When N in place of one Al atom in the top plane of the Al/Rh-terminated RhAl(110) surface (N relaxes off the site) is calculated with r²SCAN+rVV10 on rescaled rev-vdW-DF2 geometries (remark: the same calculation in rev-vdW-DF2 missed its lab check on pure metals; metastable, as the impurity lies lower away from the site), the substitution energy (N taken from gaseous NH3 minus 3/2 H2, Al returned to solid Al) is 4.80 eV and the segregation energy (from the like site 4.3 Å deep, negative if this site is favored) is -1.37 eV.
When a single Rh_Si defect 0.5 Å beneath the Si-terminated t-MoSi2(112) surface is calculated with RPBE on rescaled rev-vdW-DF2 geometries (remark: the same calculation in rev-vdW-DF2 missed its lab check on pure metals; metastable, as a structure with a displaced host atom lies lower), the substitution energy (Rh taken from solid Rh, Si returned to solid Si) is -0.04 eV and the segregation energy (from the like site 4.4 Å deep, negative if this site is favored) is -2.34 eV.
When B in place of one Si atom 5.1 Å below the Si/Ti-terminated Ti5Si3(0001) surface is calculated with BEEF-vdW on rescaled rev-vdW-DF2 geometries (remark: the same calculation in rev-vdW-DF2 missed its lab check on pure metals), the substitution energy (B taken from gaseous BH3 minus 3/2 H2, Si returned to solid Si) is 0.32 eV.
We ran RPBE on rescaled rev-vdW-DF2 geometries on Ge_Al in Al3Ti(110) (Al termination, depth 5.4 Å) (remark: the same calculation in rev-vdW-DF2 missed its lab check on pure metals) and found that its substitution energy (Ge taken from solid Ge, Al returned to solid Al) is 0.01 eV.
We ran RPBE on rescaled rev-vdW-DF2 geometries on a single In dopant replacing a host atom 3.8 Å under the Ir(100) surface (remark: the same calculation in rev-vdW-DF2 missed its lab check on pure metals; the real surface reconstructs, unlike this one) and found that its substitution energy (In taken from gaseous InH3 minus 3/2 H2, Ir returned to solid Ir) is -0.98 eV.
When Al in place of one Cu atom 2.5 Å below the Cu(110) surface is calculated with RPBE on rescaled rev-vdW-DF2 geometries (remark: the same calculation in rev-vdW-DF2 missed its lab check on pure metals), the substitution energy (Al taken from solid Al, Cu returned to solid Cu) is -0.70 eV and the segregation energy (from the like site 3.7 Å deep, negative if this site is favored) is -0.04 eV.
When Br substituting for one Si atom in the topmost atomic layer of Si-terminated C54 TiSi2(111) (c > b > a cell setting, Br does not stay on the site when relaxed) is calculated with BEEF-vdW on rescaled rev-vdW-DF2 geometries (remark: the same calculation in rev-vdW-DF2 missed its lab check on pure metals; the clean surface is partly reconstructed), the substitution energy (Br taken from gaseous HBr minus ½ H2, Si returned to solid Si) is -1.22 eV and the segregation energy (from the like site 4.4 Å deep, negative if this site is favored) is -3.79 eV.
When substitutional In at the Ru site 4.2 Å below the Ru/Si-terminated (110) surface of CsCl-type RuSi is calculated with RPBE on rescaled rev-vdW-DF2 geometries (remark: the same calculation in rev-vdW-DF2 missed its lab check on pure metals), the substitution energy (In taken from gaseous InH3 minus 3/2 H2, Ru returned to solid Ru) is 2.71 eV.
When N_Al in RuAl(100) (Al termination, depth 2.8 Å) (N moves off-site on relaxation) is calculated with BEEF-vdW on rescaled rev-vdW-DF2 geometries (remark: the same calculation in rev-vdW-DF2 missed its lab check on pure metals), the substitution energy (N taken from gaseous NH3 minus 3/2 H2, Al returned to solid Al) is 4.52 eV and the segregation energy (from the like site 5.8 Å deep, negative if this site is favored) is -0.32 eV.
When the Ga_Co defect 0.2 Å beneath the Al/Co-terminated (110) surface of CoAl is calculated with RPBE on rescaled rev-vdW-DF2 geometries (remark: the same calculation in rev-vdW-DF2 missed its lab check on pure metals), the substitution energy (Ga taken from gaseous GaH3 minus 3/2 H2, Co returned to ferromagnetic solid Co) is -1.34 eV and the segregation energy (from the like site 4.1 Å deep, negative if this site is favored) is -2.19 eV.
We ran RPBE on rescaled rev-vdW-DF2 geometries on Cl-doped Mo(110) (one substitutional Cl in the topmost layer) (Cl moves off-site on relaxation) (remark: the same calculation in rev-vdW-DF2 missed its lab check on pure metals) and found that its substitution energy (Cl taken from gaseous HCl minus ½ H2, Mo returned to solid Mo) is -0.56 eV and its segregation energy (from the like site 4.4 Å deep, negative if this site is favored) is -4.80 eV.
When a single S dopant replacing a host atom 4.6 Å under the Ta(110) surface is calculated with BEEF-vdW on rescaled rev-vdW-DF2 geometries (remark: the same calculation in rev-vdW-DF2 missed its lab check on pure metals), the substitution energy (S taken from gaseous H2S minus H2, Ta returned to solid Ta) is 0.41 eV.
We ran r²SCAN+rVV10 on rescaled rev-vdW-DF2 geometries on Sb in place of one Rh atom 0.8 Å below the Si-terminated MnP-type RhSi(011) surface (axes b < a < c, Sb relaxes off the site) (remark: the same calculation in rev-vdW-DF2 missed its lab check on pure metals) and found that its substitution energy (Sb taken from gaseous SbH3 minus 3/2 H2, Rh returned to solid Rh) is 0.26 eV.
We ran rev-vdW-DF2 on Ga placed in a single Ti vacancy 1.3 Å below the γ-TiAl(110) surface with Al termination (indexing convention: 4 atoms per unit cell) (remark: this method missed its lab check on pure metals) and found that its substitution energy (Ga taken from gaseous GaH3 minus 3/2 H2, Ti returned to solid Ti) is -1.65 eV and its segregation energy (from the like site 4.2 Å deep, negative if this site is favored) is -0.21 eV.
When B in place of one Ru atom 0.7 Å below the Ru(10-10) surface is calculated with BEEF-vdW on rescaled rev-vdW-DF2 geometries (remark: the same calculation in rev-vdW-DF2 missed its lab check on pure metals), the substitution energy (B taken from gaseous BH3 minus 3/2 H2, Ru returned to solid Ru) is -0.11 eV and the segregation energy (from the like site 4.6 Å deep, negative if this site is favored) is -1.20 eV.
We ran BEEF-vdW on rescaled rev-vdW-DF2 geometries on a single N-for-Ta substitution 3.3 Å under the terminating Si plane of TaSi2(10-12) (N moves off-site on relaxation) (remark: the same calculation in rev-vdW-DF2 missed its lab check on pure metals) and found that its substitution energy (N taken from gaseous NH3 minus 3/2 H2, Ta returned to solid Ta) is 4.42 eV and its segregation energy (from the like site 4.2 Å deep, negative if this site is favored) is -0.74 eV.